Computed values

Task: estimate the DFT-PBEsol result for Ca(Sc) in Sc2C (P-3m1) (1 of 18 replaced).
Answer: density of electronic states g(E) within roughly 0.4 eV on either side of the Fermi level 0.801 states/eV per atom

Task: estimate the DFT-r2SCAN result for C(N) (site 4 of 7) in Al2B5N7 (R3m) (with 3.57% carbon) (remark: doubtful).
Answer: total spin magnetic moment of the cell 0.197 μ_B and maximum site-projected spin moment 0.021 μ_B